Calculated properties

| compound | symmetry | theory | result |
|---|---|---|---|
| monoclinic LuTaO$_4$ | No. 14 | r²SCAN shifted to the HSE06 gap | absorption threshold for vertical transitions at α = 1 μm⁻¹ 5.56 eV; calculated E$_{onset}$ − E$_g$ 0.19 eV; absorption threshold for vertical transitions at α = 10 μm⁻¹ 5.74 eV; direct absorption coefficient at 589 nm 0.00 per μm; ideal solar cell efficiency η (thickness L = 0.5 μm, direct absorption) 0.0 % |
| triclinic C$_{16}$H$_{13}$ClO$_3$ | No. 2 | r²SCAN+rVV10 | energy separation ΔE to the next valence band 0.01 eV |
| orthorhombic HfPt$_5$ | No. 65 | r2SCAN | plasma energy 4.65 eV; Fermi-surface rms average of v$_F$ 4.57 ×10⁵ m/s; resistivity–mean free path product (ρλ) 11.4 ×10⁻¹⁶ Ω m²; minimum plasma energy ħω_p 3.95 eV; largest intraband plasma frequency 5.09 eV; resistivity–mean free path product along the best axis 9.48 ×10⁻¹⁶ Ω m² |
| monoclinic Ba$_3$PdAg$_3$ | No. 12 | r2SCAN | average volume per atom 32.6 Å³ per atom |